Computed values

## CaGePRh₂ (100) surface (No. 107), 4.0 Å film
r²SCAN+D3(BJ) results
workfunction: 4.11 eV

## Ag₈Au₂Zn, (001)-oriented slab, about 12 Å thick (on the ordered crystal's own axes), with Cu for the outermost Ag
DFT-PBEsol results
workfunction: 4.64 eV

## Br₂I₄Rb₂Tc (001) surface (No. 12), 12.6 Å film
DFT-PBEsol results
remark: doubtful: a label or description may not fit the structure that was computed
workfunction: 5.10 eV

## zinc monoselenide (001) surface (No. 59), 8.0 Å film
DFT (LDA) results
workfunction: 5.18 eV
measured: ZnSe (F-43m): work function = 4.84 eV

## BNTi₂ (100) surface (No. 63), 6.2 Å film
HSE12s results
workfunction: 3.71 eV

## MgNi₄Sc₅ (110) surface (No. 123), 8.9 Å film
r²SCAN+rVV10 results
workfunction: 3.53 eV

## Co₂Fe₂Ge, (0001)-oriented slab, about 12 Å thick (on the ordered crystal's own axes), with Ru for the outermost Fe
GAM results
workfunction: 3.90 eV

## V3SiC (Pnma), (001) surface, 16.7 Å film
DFT-PBEsol results
workfunction: 4.29 eV

## CN₄Ti₅ (110) surface (No. 139), 8.4 Å film
DFT-PBEsol results
workfunction: 3.10 eV

## I₄O₃W₂ (No. 12), two-dimensional structure, 1 layer
SCAN+rVV10 results
workfunction: 4.87 eV

## AgAu₂In (100) surface (No. 119), 6.1 Å film
DFT-PBEsol results
workfunction: 4.55 eV

## IrSnY (001) surface (No. 62), 4.0 Å film
HSE12s results
workfunction: 3.13 eV